formula  symmetry  case  functional  remark  result
bare CoSi2(111), ending in a Si-Co-Si trilayer  -  ordered monolayer of the thiol C4H10S (R-SH → RS* + ½ H2, R = butyl), 3.28 molecules per nm², 2 per cell  rev-vdW-DF2  this kind of calculation missed its lab check; such changes were mostly too negative  ΔWF upon coating -1.52 eV
zincite (ZnO)  -  point defect P_{O}, net magnetization 0 μB (q = +5), 1 μB (q = +4), metastable geometry for q = +5  HISS  it has rearranged away from the named sites; the same atoms are lower as another defect; one charge is never the lowest (negative U); an unsure charge correction; such values missed their lab check  E_abs for electron photoemission to the conduction band from q = +4 (vertical) 2.81 eV; classical (Franck-Condon) emission energy for radiative hole capture at charge +4 0.65 eV
HfSiO4  I41/amd  Bi on Hf's site, net spin 1 μB at charge 0 and 0 μB at charge -1  HSE06  such barriers missed their lab check, and real ones can be far lower  ΔE_b for hole capture, q = -1 (classical, from potential energy curves along the configuration coordinate) 0.46 eV; hole capture barrier from Marcus theory (initial charge state -1) 0.34 eV
LaF3 (0001) surface  -  ligand transfer F* + MoO2Cl2 → Cl* + MoO2FCl, which hands Cl to a top La atom (originally bonded to 9 F), simulation cell with a 1.33 nm² cross-section parallel to the surface  r2SCAN+rVV10  -  zero-point energy correction to the activation barrier, relative to the adsorbed state 0.00 eV; difference in zero-point vibrational energy between the transition state and the separated reactants 0.03 eV; ZPE correction to E_ads before reaction 0.03 eV